orthorhombic Fe$_2$MnNi$_2$Pd (space group Pmmm, No. 47) by SevenNet-l3i5 (machine-learned potential) (remark: not the ground state; without LO-TO splitting) => highest zone-center phonon 249 cm⁻¹
rhombohedral CSi$_8$Sn$_5$ (space group R3m, No. 160) by SevenNet-0 (machine-learned potential) (remark: doubtful: it relaxed to a cell whose proportions differ from the given one's by over 8%; without LO-TO splitting) => highest zone-center phonon 464 cm⁻¹
trigonal I$_2$Sr$_2$Te (space group P$\bar{3}$m1, No. 164) by PET-OMat-S+D3(BJ) (machine-learned potential) (remark: without LO-TO splitting) => highest zone-center phonon 153 cm⁻¹
Co3Fe (space group P63/mmc) by EAM (force field) (remark: without LO-TO splitting) => highest zone-center phonon 310 cm⁻¹
tetragonal Fe$_2$NpSi$_2$ (space group I4/mmm, No. 139), +1.5% (001) biaxial strain by PBEsol (remark: without LO-TO splitting) => highest zone-center phonon 426 cm⁻¹
tetragonal CrIr$_6$Zr (space group P4/mmm, No. 123) by MACE-MPA-0 (machine-learned potential) (remark: without LO-TO splitting) => highest zone-center phonon 220 cm⁻¹
orthorhombic Cu$_3$In$_2$ (space group Fddd, No. 70) by SevenNet-l3i5 (machine-learned potential) (remark: without LO-TO splitting) => highest zone-center phonon 218 cm⁻¹
tetragonal Ba$_2$NbO$_4$ (space group I4/mmm, No. 139) by SevenNet-0 (machine-learned potential) (remark: without LO-TO splitting) => highest zone-center phonon 482 cm⁻¹